Simulation summary

RPBE on r2SCAN+rVV10 geometries gives a metal–ferroelectric–metal stack (P4mm PbTiO<sub>3</sub> (001) film, RhAl (001) electrodes with Rh termination, short-circuited) (single-domain TiO<sub>2</sub>-terminated slab, 17 cation layers thick, CsCl-type RhAl constrained to the slab's in-plane lattice, abrupt contacts) (remark: the same calculation in r2SCAN+rVV10 missed its lab check; the electrode is strained by up to 7.8%; carriers spilled into the film in r2SCAN+rVV10, so barriers and fields reflect a pinned band edge, not the interface; includes any change in the interface's bonding) a Δφ<sub>Bn</sub> on switching P from pointing toward the electrode to pointing away from it of 0.99 eV.
rev-vdW-DF2 predicts that the surface reaction SiClF* → SiCl* + F* on the Si-terminated IrSi(011) surface (axes b < a < c) has a r(F···Si) of the scissile bond in the transition structure of 2.20 Å, a rigid-slab imaginary frequency at the first-order saddle point, given as a positive number of 106 1/cm, a net adsorbate charge at the transition state from Bader analysis of 0.17 e and a ZPVE correction to the forward barrier height of -0.03 eV.
RPBE predicts that W substituting for Ni at the Σ3 (111)[1-10] symmetric tilt grain boundary in NiAl with the CsCl structure (one impurity atom per 0.57 nm²) (remark: not checked against measurements) has a minimum segregation energy over all sites, relative to a substitutional site in bulk NiAl (negative if bound) of -0.45 eV.
unimolecular rate theory on ωB97M-V//PBE0-D3(BJ) gives gaseous Si2H6 (10 Pa in N<sub>2</sub> carrier gas at 100 Pa) (remark: this method missed its lab check on main-group rates) a decadic logarithm of the maximum total rate coefficient for single-step unimolecular decomposition in s⁻¹ at 100 °C of -13.7, a decadic logarithm of the maximum total rate coefficient for single-step unimolecular decomposition in s⁻¹ at 200 °C of -7.6, a decadic logarithm of the maximum total rate coefficient for single-step unimolecular decomposition in s⁻¹ at 300 °C of -3.8, a decadic logarithm of the maximum total rate coefficient for single-step unimolecular decomposition in s⁻¹ at 400 °C of -1.2 and a T(k<sub>tot</sub>,upper = 0.01 s⁻¹) for one-step unimolecular decomposition of 365 °C.
DFT (r2SCAN) predicts that V_O–H complex near the a-Al<sub>2</sub>O<sub>3</sub>/a-In<sub>3</sub>GaZn<sub>2</sub>O<sub>8</sub> interface (5.2 Å into the a-Al<sub>2</sub>O<sub>3</sub> from interface 1) (remark: one site in one model; a nearby site is lower; a lower state of another sort isn't counted; a lower structure may be missing; the passivant doesn't stay bonded at the defect; binding against interstitial H probably comes from the glass's unlike sites, not an attraction; includes a wider rearrangement of the stack; not checked against measurements) has a binding energy (positive if bound) relative to interstitial H 5.8 Å into the amorphous Al<sub>2</sub>O<sub>3</sub>, Fermi level at mid-gap of amorphous In<sub>3</sub>GaZn<sub>2</sub>O<sub>8</sub> of 0.98 eV.
LC-ωPBE-D3(BJ)/SMD//B3LYP-D4 with no outer waters predicts that the aqueous conversion of [Ta(C5H7O2)(OH)4] (octahedral, singlet, ligand bound by 2 carbonyl O) to [TaO(C5H7O2)(OH)2] (square pyramidal, singlet, ligand bound by 2 carbonyl O) (balanced by liquid water; ligand, in any protonation state: acetylacetonate) (remark: not checked against measurements) has a Gibbs energy change under standard-state conditions at 25 °C of 23.3 kJ mol⁻¹.
LAK with a full core hole on r2SCAN geometries predicts that an O atom (of a hydroxyl; neighbours In at 2.15 Å (which has 5 O), In at 2.18 Å (6 O), In at 2.43 Å (7 O); H at 0.978 Å; 0.98 Å from the defect) at interstitial H (charge +1; as a hydroxyl; nearest metals In at 2.6 Å, In at 2.7 Å, In at 2.8 Å, Ga at 2.8 Å and Zn at 2.9 Å) in amorphous InGaZnO<sub>4</sub> generated with a cooling rate of 270 K/ps (spectrum broadened by 1 eV, photon energies calibrated using the experimental ZnO peak) (remark: not checked against measurements; a learned potential made the glass; includes a lasting rearrangement of the glass) has an oxygen K-edge photoabsorption cross section at peak 1 of 2 of 1.28 Mb and an oxygen K-edge photoabsorption cross section at peak 2 of 2 of 0.86 Mb.
PBE0-D3(BJ)//ωB97X-D3(BJ) gives the gas-phase dissociation LaCp3 → LaCp2 + Cp (remark: not checked against measurements) a dissociation energy at 0 K of 4.09 eV.
ωB97M-V/C-PCM//B3LYP-D4 predicts that the exchange reaction Nb(O)(OH)2(ONb(O)(OH)2) + H3PO4 → P(O)(OH)2(ONb(O)(OH)2) + Nb(O)(OH)3 in aqueous medium (undissociated molecules at 1 mol/L in pure water, no explicit solvent) (remark: checked against only a few measurements) has a change in Gibbs energy on reaction at 25 °C of 7.2 kJ mol⁻¹.
r2SCAN+rVV10 gives NEt3 adsorbed on diamond(100)-(2×1), with one H on each dimer atom (not dissociated, surface concentration 0.99E14 cm-2) a nearest nonbonded approach of adsorbate H to surface H of 2.27 Å, a maximum adsorption-induced C–H bond length change of -0.014 Å and a maximum adsorption-induced C–C bond length change of 0.011 Å.
DFT (r2SCAN) predicts that an In atom (bonded to 5 O at 2.10 to 2.13 Å) in amorphous phase of In-Ga-Zn-O with 4:1:1 cation stoichiometry (defect-free quenched configuration #2) (remark: such values missed their lab check, which had only other elements; a learned potential made the glass) has an indium-115 quadrupolar coupling C_Q of -140 MHz and a quadrupolar asymmetry parameter η<sub>Q</sub> of 0.41.
hybrid DFT (HSE06) predicts that polar orthorhombic (Pca21) HfO2 with Te on 12.5% of the cation sites (stress-free, one quasi-random Hf28Te4O64 cell, single domain, axis 1 the long one and 3 along the polarization as counted from fluorite) (remark: not checked against measurements) has an elastic modulus C11 of 344 GPa, an elastic modulus C22 of 357 GPa, an elastic modulus C33 of 367 GPa, an elastic modulus C23 of 118 GPa, an elastic modulus C13 of 103 GPa and an elastic modulus C12 of 143 GPa.
PW6B95-D3(BJ)//ωB97X-D3(BJ) predicts that the bimolecular gas-phase exchange MoOCl<sub>4</sub> + Al(CH<sub>3</sub>)<sub>3</sub> → MoO(CH<sub>3</sub>)Cl<sub>3</sub> + Al(CH<sub>3</sub>)<sub>2</sub>Cl (remark: not checked against measurements) has an enthalpy change of the reaction at 298 K of -83.3 kJ mol⁻¹.
rev-vdW-DF2 gives an ordered monolayer of the phosphonic acid C6H7O3P (R-PO(OH)2 → RPO3H* + ½ H2, R = phenyl) on bare Cu(100) surface (surface density 3.94 molecules per nm², 2 in each cell) (remark: not checked against measurements) a reaction energy per molecule relative to the uncoated surface and gas-phase molecules (negative = favorable) of -2.04 eV, a SAM formation energy per area vs the unfunctionalized surface and gas-phase precursor (favorable when negative) of -8.0 eV/nm² and a work function of the bare surface of 4.82 eV.
r2SCAN-D4//ωB97X-D3(BJ) predicts that the CH<sub>2</sub>C(O)OH···Si(OH)(OSiH<sub>3</sub>)<sub>3</sub> product complex formed from CH<sub>3</sub>C(O)OH and Si(O)(OSiH<sub>3</sub>)<sub>3</sub> in the gas phase (doublet; second reactant: a molecular model of a non-bridging oxygen, which is an Si-O radical; surface modeled: silica) (remark: not checked against measurements) has an enthalpy relative to the separated reactants at 298 K of -148.2 kJ mol⁻¹.
hybrid DFT (HSE06) predicts that a nearest-neighbor V<sub>Si</sub>–H<sub>i</sub> pair in zinc-blende Si<sub>0.5</sub>Ge<sub>0.5</sub> (ordered alloy, ground-state structure in each charge state) (remark: a charge isn't stable at this strain; not checked against measurements) has an ε(+1/0) − E<sub>VBM</sub> at +2% (001) biaxial strain, lowest-energy orientation of -0.015 eV.
r2SCAN+rVV10 gives SiI<sub>4</sub> adsorbed on the clean Ru(0001) surface (coverage 0.99 per nm², reacted: split into Si (on Ru) and 4 × I (on Ru), 4 I-Si bonds opened) a shortest I_ads–Ru_surf bond distance of 2.68 Å and a shortest Si_ads–Ru_surf bond distance of 2.30 Å.
r2SCAN+rVV10 predicts that MoF6 adsorbed on AlN(0001) with 3/4 ML NH<sub>2</sub> and 1/4 ML NH<sub>3</sub> on the top-layer Al atoms (supercell area of 1.00 nm²) (remark: includes a surface proton's move; the polar slab has an unscreened field) has a closest approach of the molecule's Mo to any surface N atom of 1.79 Å, a closest approach of the molecule's F to any surface H atom of 1.56 Å, a maximum Mo-F bond elongation upon adsorption of 14 % and a total Bader charge of the adsorbed molecule of -1.07 e.
DFT (r2SCAN) predicts that polar orthorhombic (Pca21) HfO2 with Pb on 3.12% of the cation sites and compensating vacancies on 1.56% of the O sites (stress-free, one quasi-random Hf31PbO63 cell, uniform polarization reversal with the polar and spacer layers swapping roles) (remark: not checked against measurements; another path to the same state is lower) has an energy barrier for polarization reversal of 70.6 meV per formula unit.
LC-ωPBE-D3(BJ)/SMD//B3LYP-D4 with no outer waters gives the aqueous conversion of [Ga(C3H2O4)(OH)(H2O)3] (octahedral, singlet, ligand bound by 2 carboxyl O) to [Ga(C3H2O4)(OH)(H2O)2] (trigonal bipyramidal, singlet, ligand bound by 2 carboxyl O) (balanced by liquid water; ligand, in any protonation state: malonate) (remark: not checked against measurements) a Gibbs energy change under standard-state conditions at 25 °C of -0.9 kJ mol⁻¹.
rev-vdW-DF2//r2SCAN+rVV10 gives the reaction Mo(CO)6 → Mo(CO)5* + CO on Si(100) (2×1) reconstructed surface with every dimer atom capped by one Cl (supercell area of 1.18 nm²) (remark: r2SCAN+rVV10 missed its lab check on barriers) an activation barrier from the adsorbed state of 1.55 eV and a ΔE‡ relative to the separated reactants of 1.28 eV.
DFT-LDA predicts that scandium-doped AlN, hexagonal BN-like polymorph with planarity enforced, 27.1% cation-site doping (zero external stress, random alloy modelled by one Al<sub>35</sub>Sc<sub>13</sub>N<sub>48</sub> SQS) (remark: not checked against measurements) has an energy relative to the wurtzite-type (B4) structure of 55.1 meV per formula unit.
rev-vdW-DF2 predicts that adsorbed F atom on Rh(111) (remark: this method missed its lab check on binding energies) has a Gibbs free energy change on adsorption (harmonic) at 200 °C and 10 Pa of -2.79 eV, a Gibbs free energy change on adsorption (harmonic) at 300 °C and 10 Pa of -2.59 eV and a Gibbs free energy change on adsorption (harmonic) at 400 °C and 10 Pa of -2.39 eV.
RPBE//r2SCAN+rVV10 predicts that the surface obtained by adsorbing 15.1 HF per nm² on bare a-HfO<sub>2</sub> (cell area 1.20 nm²) (remark: a rebuilt layer, which a real surface needn't reach; one patch of a glass that a learned potential made) has a vacuum level shift relative to the unmodified surface, referenced to the electrostatic potential deep in the slab of 0.40 eV.